DFT results

When Pd3Ru3Si4Ta2 (No. 139) is calculated with r²SCAN, the density of states within about 0.4 eV of the Fermi level is 0.617 states/eV per atom, the highest zone-centre vibration of the computed cell is 332.4 cm⁻¹ and the energy of mixing from TaRu3Si2 and TaPd3Si2 in the P4/mmm structure is 50.31 meV/atom.